DFT results

MnCoPtNi (No. 47), (001) biaxial strain, ε_∥ = +3%, ε_⊥ = 0 by DFT-PBE → density of states within about 0.2 eV of the Fermi level 1.217 states/eV per atom, mean Fermi velocity 2.665 10⁵ m/s, spin polarisation near the Fermi level -9.19 %, largest spin moment on one atom 3.237 μB
Fe4Co3Ni (No. 65), +1.5% [010] uniaxial strain by DFT-PBEsol → density of states within about 0.2 eV of the Fermi level 1.013 states/eV per atom, spin polarisation near the Fermi level -70.08 %, largest spin moment on one atom 2.817 μB
PtCo2Si3 (P4/mmm) by DFT (LDA) → density of states within about 0.2 eV of the Fermi level 0.868 states/eV per atom, spin polarisation near the Fermi level -11.92 %, largest spin moment on one atom 0.095 μB
CaCu5-type SrCu5 (No. 191) by DFT-PBEsol → density of states within about 0.2 eV of the Fermi level 0.480 states/eV per atom, Drude plasma energy (mean over directions) 5.880 eV, Drude plasma energy (in the basal plane) 4.970 eV, Drude plasma energy (along c) 7.371 eV, resistivity times mean free path, ρλ (mean over directions) 10.01 10⁻¹⁶ Ω m², resistivity times mean free path, ρλ (in the basal plane) 12.50 10⁻¹⁶ Ω m²
Mn6ZnSnC2 (P4/mmm), +1.2% uniaxial strain along [100] by DFT-PBEsol → density of states within about 0.2 eV of the Fermi level 0.801 states/eV per atom, spin polarisation near the Fermi level -36.89 %, largest spin moment on one atom 1.660 μB, energy relative to the unstrained cell 1.931 meV/atom, uniaxial stress, positive in tension 4.483 GPa
Hg2SbCl (No. 160) by DFT-PBE → density of states within about 0.2 eV of the Fermi level 0.189 states/eV per atom, mean Fermi velocity 3.358 10⁵ m/s
AlB2-type scandium diboride, pressure: 3 GPa by DFT-PBEsol → density of states within about 0.2 eV of the Fermi level 0.304 states/eV per atom, mean Fermi velocity 6.100 10⁵ m/s
ZrCo3B2 (No. 191) by DFT-r2SCAN → density of states within about 0.2 eV of the Fermi level 0.472 states/eV per atom
SnSi2Ge3 (No. 156), +2.4% [1-100] uniaxial strain by DFT-PBE → density of states within about 0.2 eV of the Fermi level 0.045 states/eV per atom, energy relative to the unstrained cell 4.342 meV/atom, uniaxial stress, positive in tension 2.378 GPa
Sc2TaBiN4 (P-6m2), +3% uniaxial strain along [1-100] by DFT-PBE → density of states within about 0.2 eV of the Fermi level 0.255 states/eV per atom, energy relative to the unstrained cell 9.836 meV/atom, uniaxial stress, positive in tension 8.557 GPa
NiInSn (No. 8), constrained to the AuInSn lattice by DFT (LDA) (remark: doubtful) → density of states within about 0.2 eV of the Fermi level 0.514 states/eV per atom
TaVS5 (Pm), at 5 GPa by DFT (LDA) → density of states within about 0.2 eV of the Fermi level 0.405 states/eV per atom
YAl2 (Fd-3m) by DFT-r2SCAN → density of states within about 0.2 eV of the Fermi level 0.529 states/eV per atom
RuSi2 (No. 225), constrained to the CoSi2 lattice by r²SCAN+rVV10 → density of states within about 0.2 eV of the Fermi level 0.541 states/eV per atom, mean Fermi velocity 7.074 10⁵ m/s
InF3 (Fm-3m), on the lattice of BiF3 by WC → density of states within about 0.2 eV of the Fermi level 0.057 states/eV per atom
WRuAs2Cl2 (No. 187) by DFT-r2SCAN → density of states within about 0.2 eV of the Fermi level 0.427 states/eV per atom
IrRuCo2 (P4/mmm), on the lattice of TaRuCo2 by LDA (VWN) → density of states within about 0.2 eV of the Fermi level 1.421 states/eV per atom, mean Fermi velocity 3.603 10⁵ m/s, spin polarisation near the Fermi level -2.67 %, largest spin moment on one atom 0.889 μB
lanthanum monoxide (No. 225), constrained to the SmO lattice by DFT-r2SCAN → density of states within about 0.2 eV of the Fermi level 0.430 states/eV per atom, mean Fermi velocity 7.948 10⁵ m/s
vanadium(IV) sulfide, sheet by DFT-PBE (remark: doubtful) → density of states within about 0.2 eV of the Fermi level 0.726 states/eV per atom, largest spin moment on one atom 0.156 μB
CsCl-type AuZn by AM05 → density of states within about 0.2 eV of the Fermi level 0.242 states/eV per atom, mean Fermi velocity 15.12 10⁵ m/s
Ta2ZrC3 (No. 139) by rSCAN → density of states within about 0.2 eV of the Fermi level 0.280 states/eV per atom
AgPdCuBi (No. 156) by RPBE → density of states within about 0.2 eV of the Fermi level 0.375 states/eV per atom, mean Fermi velocity 7.595 10⁵ m/s
CoRuSi2 (No. 99), pressure: 6 GPa by DFT-PBEsol → density of states within about 0.2 eV of the Fermi level 0.592 states/eV per atom, mean Fermi velocity 2.784 10⁵ m/s
BaAl4 (No. 139), +1.5% [001] uniaxial strain by DFT-r2SCAN → density of states within about 0.2 eV of the Fermi level 0.244 states/eV per atom, energy relative to the unstrained cell 1.512 meV/atom, uniaxial stress, positive in tension 1.440 GPa